DFT results

* In$_2$Ir (space group I4/mcm, #140), (101) surface plane, 6.4 Å slab: HSE06 (remark: doubtful: it includes the strain energy of another functional's geometry) E$_{surf}$ 0.86 J/m2
* ZnCd$_2$SSe$_2$ (space group Cmc2$_1$, #36), (110) surface plane, 6.2 Å slab: r2SCAN E$_{surf}$ 0.64 J/m2
* IrMgGe (space group P$\bar{6}$2m, #189), (10$\bar{1}$0) surface plane, 22.8 Å slab: BLYP (remark: doubtful: it includes the strain energy of another functional's geometry) E$_{surf}$ 1.07 J/m2
* In$_4$PAs$_3$ (space group Cm, #8), (010) surface plane, 10.7 Å slab: rMS-RPBEl (remark: doubtful: it includes the strain energy of another functional's geometry) E$_{surf}$ 0.43 J/m2
* MoFe2B4 (space group Immm), (001) surface, 12.5 Å film: PBEsol E$_{surf}$ 2.74 J/m2
* Lu$_2$MgGe$_2$ (space group P4/mbm, #127), (100) surface plane, 14.1 Å slab: HSE06 (remark: doubtful: it includes the strain energy of another functional's geometry) E$_{surf}$ 1.47 J/m2
* Au$_4$Pd$_3$ (space group Immm, #71), (010) surface plane, 3.9 Å slab: EAM (force field) E$_{surf}$ 1.30 J/m2
* InCu$_2$Sc$_2$ (space group P4/mbm, #127), (100) surface plane, 14.3 Å slab: PET-OMAD-S (machine-learned potential) E$_{surf}$ 1.49 J/m2
* GaAl2PSb2 (space group Imm2), (100) surface, 8.4 Å film: vdW-DF2 (remark: doubtful: it includes the strain energy of another functional's geometry) E$_{surf}$ 0.53 J/m2
* Ag$_5$IrCa$_6$ (space group Cmmm, #65), (100) surface plane, 7.6 Å slab: HSE06 (remark: doubtful: it includes the strain energy of another functional's geometry) E$_{surf}$ 0.59 J/m2
* Co2WSi2 (space group I4/mmm), (100) surface, 3.5 Å film: MACE-MPA-0 (machine-learned potential) E$_{surf}$ 2.17 J/m2
* Ga$_2$CoMg (space group P2$_1$/c, #14), (010) surface plane, 7.1 Å slab: SevenNet-l3i5 (machine-learned potential) E$_{surf}$ 1.01 J/m2
* CdSr$_2$O$_3$ (space group Immm, #71), (010) surface plane, 10.1 Å slab: PBEsol E$_{surf}$ 0.55 J/m2
* Ag$_2$RhCa$_8$ (space group C2/m, #12), (100) surface plane, 8.7 Å slab: r2SCAN E$_{surf}$ 0.62 J/m2
* Cs$_2$GeCl$_5$Br (space group I4mm, #107), (100) surface plane, 11.0 Å slab: HSE06 E$_{surf}$ 0.09 J/m2
* CuMoTi$_2$ (space group P4/mmm, #123), (110) surface plane, 8.9 Å slab: PBEsol E$_{surf}$ 2.25 J/m2